Calculated properties

SevenNet-l3i5 (machine-learned potential) run on tetragonal Ta2V2TiC5 (space group I4/mmm, #139) finished: bulk elastic modulus = 309 GPa
PET-OMAD-S+D3(BJ) (machine-learned potential) run on trigonal Zn3SeTe2 (space group P3m1, #156) finished: bulk elastic modulus = 58 GPa
PBEsol run on tetragonal ordered Ta0.5Nb0.5S4 (space group P422, #89) finished: bulk elastic modulus = 74 GPa
PET-OMat-S+D3(BJ) (machine-learned potential) run on SiSSe (space group P3m1) finished: bulk elastic modulus = 51 GPa